DFT results

tungsten carbide (W₂C) in P-31m, Na dopant on a W site (Na_W) / DFT (r2SCAN) / Bader charge of Na 0.77 e / magnetic moment of Na 0 μB / relaxation volume 2.5 Å³ / shortest Na-C distance 2.17 Å
intermetallic ScAl in Pm-3m, vacancy-mediated Na diffusion, occupying the Al lattice site, associated with a missing Al atom / DFT (r2SCAN) / Bader charge of Na (at the transition state) 0.66 e / magnetic moment of Na (at the transition state) 0 μB / relaxation volume (at the transition state) 19.4 Å³ / shortest Na-Sc distance (at the transition state) 2.96 Å / shortest Na-Al distance (at the transition state) 3.17 Å
tantalum nitride (TaN) in P-6m2, interstitial Na atom (Naᵢ) / DFT (r2SCAN) (remark: a structure wasn't relaxed in its final electronic state) / Bader charge of Na 0.67 e / magnetic moment of Na 0 μB / relaxation volume 13.5 Å³ / shortest Na-N distance 1.89 Å / shortest Na-Ta distance 2.34 Å
single Na adatom on suspended single-layer 1H-MoS₂ containing one S vacancy in its upper face, at 6% biaxial tension, adsorption from the upper side, relaxed / r²SCAN+rVV10 / Bader charge of Na 0.89 e / Hirshfeld moment of Na 0.02 μB / net spin moment 1 μB / shortest Na-S distance 3.06 Å / shortest Na-Mo distance 3.30 Å